{"formula": "K4Rb4SeS3", "sg": "Pm, #6", "xc": "HSE06", "mean separation ⟨d⟩ between sulfur and its 9 closest neighbors [Å]": 3.392, "mean separation ⟨d⟩ between selenium and its 9 closest neighbors [Å]": 3.448}